Computed values

| Crystal | Space group | Functional | Electric field gradient Vzz at K [×10²¹ V/m²] | Asymmetry parameter of the electric field gradient at K | Modulus of the potassium nuclear quadrupole coupling e²Qq/h [MHz] | Highest NQR transition frequency for K [MHz] | Electric field gradient Vzz at Tl [×10²¹ V/m²] | Asymmetry parameter of the electric field gradient at Tl |
|---|---|---|---|---|---|---|---|---|
| K2TlRhBr6 | No. 148 | r2SCAN+rVV10 | 0.83 | 0.00 | 1.21 | 0.603 | 4.83 | 0.00 |